At the DD-PBE0 level, F on O's site in amorphous InGaZnO4 (at an O site originally bonded to Ga at 1.83 Å, In at 2.11 Å, In at 2.18 Å, In at 2.27 Å) (remark: a learned potential made the glass; not checked against measurements; one site in one model) shows an energy of the oxygen vacancy filling reaction with half a molecule of F₂ (defect charge 0 unfilled and +1 filled, Fermi level at the conduction band minimum, negative if favoured) of -4.02 eV and an energy of the oxygen vacancy filling reaction with half a molecule of F₂ (defect charge +2 unfilled and +1 filled, Fermi level at the conduction band minimum, negative if favoured) of -5.42 eV.
At the r2SCAN meta-GGA level, amorphous indium zinc oxide (1:1 In:Zn) with one O replaced by N (oxygen position formerly bound to three zinc atoms at 1.93, 1.95 and 2.18 Å and one indium atom at 2.05 Å) (remark: a learned potential made the glass; not checked against measurements, and a related check on crystals missed; one site in one model; in a larger cell the conduction band may take its electrons) shows an energy of the oxygen vacancy filling reaction with half a molecule of N₂ (defect charge 0 unfilled and -1 filled, Fermi level at the conduction band minimum, negative if favoured) of 1.40 eV and an energy of the oxygen vacancy filling reaction with half a molecule of N₂ (defect charge +2 unfilled and -1 filled, Fermi level at the conduction band minimum, negative if favoured) of 2.15 eV.
According to HSE06 (relaxed in HSE06), F on O's site in amorphous In-Ga-Zn oxide (In:Ga:Zn = 2:1:1) (at an O site originally bonded to Ga at 1.83 Å, Ga at 1.88 Å, In at 2.12 Å) (remark: a learned potential made the glass; not checked against measurements; one site in one model) has an energy of the oxygen vacancy filling reaction with half a molecule of F₂ (defect charge 0 unfilled and +1 filled, Fermi level at the conduction band minimum, negative if favoured) of -4.21 eV and an energy of the oxygen vacancy filling reaction with half a molecule of F₂ (defect charge +2 unfilled and +1 filled, Fermi level at the conduction band minimum, negative if favoured) of -3.73 eV.
At the HSE06 hybrid DFT level, a-InGaZnO (In:Ga:Zn = 2:1:2) with one O atom replaced by N (averaged over sites) (remark: a learned potential made the glass; not checked against measurements, and a related check on crystals missed) shows an energy of the oxygen vacancy filling reaction with half a molecule of N₂ (defect charge 0 unfilled and -1 filled, Fermi level at the conduction band minimum, negative if favoured) of 0.40 eV and an energy of the oxygen vacancy filling reaction with half a molecule of N₂ (defect charge +2 unfilled and -1 filled, Fermi level at the conduction band minimum, negative if favoured) of 0.56 eV.